Calculated properties

## PdAu2Cu2Zn2, (001) film, about 12 Å thick (on the ordered crystal's own axes), with Ag for the outermost Au
HSE results
remark: doubtful
density of states N(E) averaged over approximately E$_{F}$ ± 0.2 eV: 0.225 states/eV per atom